orthorhombic PbGa4O7 (Pmn2_1, #31) was studied in r2SCAN, where its K0 equals 39 GPa.

orthorhombic K2Cu(CO3)2 (Fdd2, #43) was studied in r2SCAN+rVV10, where its K0 equals 42 GPa.

tetragonal Na4OBr2 (I4/mmm, #139) was studied in r2SCAN, where its K0 equals 28 GPa.

orthorhombic BaMnF5 (P2_12_12_1, #19) was studied in r2SCAN+U, where its K0 equals 47 GPa.